At the ωB97X-D3(BJ) level, gaseous SnMe3(NEt2)⁻ (doublet, anion of: (diethylamido)trimethyltin) (remark: the ion is at best metastable) shows a ZPE correction of 6.626 eV.
At the ωB97X-D3(BJ) level, gaseous Ga(CF3)2⁻ (singlet, anion of: bis(trifluoromethyl)gallium) shows a ZPE correction of 0.674 eV.
According to ωB97X-D3(BJ), gaseous HfEt(NMe2)3⁻ (doublet, anion of: tris(dimethylamido)(ethyl)hafnium) (remark: the ion is at best metastable) has a ZPE correction of 8.334 eV.
At the ωB97X-D3(BJ) level, gaseous CH2FCH=CH2 (name: 3-fluoropropene) shows a ZPE correction of 2.002 eV.
At the ωB97X-D3(BJ) level, gaseous ZnEt(SH) (name: ethyl(sulfanyl)zinc) shows a ZPE correction of 2.013 eV.
At the ωB97X-D3(BJ) level, gaseous TiHCl2⁻ (triplet, anion of: dichlorohydridotitanium) shows a ZPE correction of 0.183 eV.
At the ωB97X-D3(BJ) level, gaseous CH2SiH3 (name: silylmethyl radical) shows a ZPE correction of 1.291 eV, a lowest harmonic wavenumber ν̃_min of 58 cm⁻¹ and a highest vibrational frequency in the harmonic approximation of 3252 cm⁻¹.
At the ωB97X-D3(BJ) level, gaseous Ta(O)H2⁻ (singlet, anion of: dihydridooxotantalum) (remark: a ground state's spin is unsure) shows a ZPE correction of 0.336 eV.
According to ωB97X-D3(BJ), gaseous SiCl(OSiH3) (name: chloro(siloxo)silicon) has a ZPE correction of 0.872 eV, a lowest harmonic wavenumber ν̃_min of 94 cm⁻¹ and a highest vibrational frequency in the harmonic approximation of 2278 cm⁻¹.
According to ωB97X-D3(BJ), gaseous SiH2⁺ (doublet, cation of: silylene) has a ZPE correction of 0.334 eV.
According to ωB97X-D3(BJ), gaseous GeCl(NMe2)2⁻ (singlet, anion of: chlorobis(dimethylamido)germanium) has a ZPE correction of 4.471 eV.
At the ωB97X-D3(BJ) level, gaseous Sn(NCO)4⁻ (doublet, anion of: tetrakis(isocyanato)tin) shows a ZPE correction of 1.402 eV.
At the ωB97X-D3(BJ) level, gaseous Te(vinyl)⁺ (triplet, cation of: vinyltellurium) shows a ZPE correction of 1.130 eV, a lowest harmonic wavenumber ν̃_min of 262 cm⁻¹ and a highest vibrational frequency in the harmonic approximation of 3260 cm⁻¹.
At the ωB97X-D3(BJ) level, gaseous OsOF⁻ (singlet, anion of: fluorooxoosmium) shows a ZPE correction of 0.120 eV.
According to ωB97X-D3(BJ), gaseous RuCl2(CO)4⁻ (doublet, in loosely held pieces, anion of: tetracarbonyldichlororuthenium) has a ZPE correction of 0.889 eV.
According to ωB97X-D3(BJ), gaseous SF6 (name: sulfur hexafluoride) has a ZPE correction of 0.580 eV, a lowest harmonic wavenumber ν̃_min of 342 cm⁻¹ and a highest vibrational frequency in the harmonic approximation of 958 cm⁻¹.
At the ωB97X-D3(BJ) level, gaseous Ni(CO)3(OH2)⁺ (doublet, cation of: aquatricarbonylnickel) shows a ZPE correction of 1.283 eV.
According to ωB97X-D3(BJ), gaseous TiH2Cl⁺ (triplet, rearranged, cation of: chlorodihydridotitanium) has a ZPE correction of 0.404 eV.
At the ωB97X-D3(BJ) level, gaseous Au(PH3)⁻ (singlet, anion of: (phosphine)gold) shows a ZPE correction of 0.685 eV, a lowest harmonic wavenumber ν̃_min of 63 cm⁻¹ and a highest vibrational frequency in the harmonic approximation of 2491 cm⁻¹.
According to ωB97X-D3(BJ), gaseous Se(NEtMe)(OH)⁻ (doublet, anion of: (ethylmethylamido)(hydroxo)selenium) has a ZPE correction of 3.314 eV.
According to ωB97X-D3(BJ), gaseous TaF3(OH)⁺ (singlet, cation of: trifluoro(hydroxo)tantalum) has a ZPE correction of 0.544 eV, a lowest harmonic wavenumber ν̃_min of 184 cm⁻¹ and a highest vibrational frequency in the harmonic approximation of 3836 cm⁻¹.
At the ωB97X-D3(BJ) level, gaseous Rh(Me-amd)(CO) (name: carbonyl(N,N'-dimethylacetamidinato)rhodium) shows a ZPE correction of 3.823 eV.
At the ωB97X-D3(BJ) level, gaseous SnMe3(OCH2CF3) (name: trimethyl(2,2,2-trifluoroethoxo)tin) shows a ZPE correction of 4.257 eV.
At the ωB97X-D3(BJ) level, gaseous CrOCl2⁺ (doublet, cation of: dichlorooxochromium) shows a ZPE correction of 0.179 eV.
At the ωB97X-D3(BJ) level, gaseous W(CO)5(PH3)⁻ (doublet, anion of: pentacarbonyl(phosphine)tungsten) (remark: the ion is at best metastable) shows a ZPE correction of 1.777 eV.
At the ωB97X-D3(BJ) level, gaseous GeMeF (name: fluoro(methyl)germanium) shows a ZPE correction of 1.011 eV, a lowest harmonic wavenumber ν̃_min of 76 cm⁻¹ and a highest vibrational frequency in the harmonic approximation of 3151 cm⁻¹.
At the ωB97X-D3(BJ) level, gaseous PdCl2⁺ (quartet, cation of: palladium dichloride) shows a ZPE correction of 0.049 eV.
According to ωB97X-D3(BJ), gaseous SiFCl2I (name: dichlorofluoroiodosilane) has a ZPE correction of 0.216 eV, a lowest harmonic wavenumber ν̃_min of 123 cm⁻¹ and a highest vibrational frequency in the harmonic approximation of 932 cm⁻¹.
At the ωB97X-D3(BJ) level, gaseous B(NMe2)2⁺ (singlet, cation of: bis(dimethylamido)boron) shows a ZPE correction of 4.679 eV.
According to ωB97X-D3(BJ), gaseous InF2⁺ (singlet, cation of: indium difluoride) has a ZPE correction of 0.108 eV.
According to ωB97X-D3(BJ), gaseous Mo(C6H6)(CO)⁻ (doublet, anion of: (benzene)(carbonyl)molybdenum) has a ZPE correction of 2.923 eV.
According to ωB97X-D3(BJ), gaseous CoCp(C2H4) (name: (cyclopentadienyl)(ethylene)cobalt) has a ZPE correction of 3.779 eV.